Calculated properties

At the HSE06 level, Si on C's site next to a vacancy of C in C [Fd-3m] (charge -1, spin 1/2, about C2h symmetry, nucleus: C with 3 C at 1.51 to 1.54 Å and 1 Si at 1.98 Å, with the most spin, mean of 4 alike) shows a ¹³C hyperfine tensor eigenvalue with the smallest absolute value of 51.6 MHz, a ¹³C hyperfine tensor eigenvalue with the second-largest absolute value of 52.3 MHz, a ¹³C hyperfine principal value Azz (largest in magnitude) of 110 MHz and a part of the ¹³C hyperfine constant a_iso due to core-electron spin polarization of -21.6 MHz.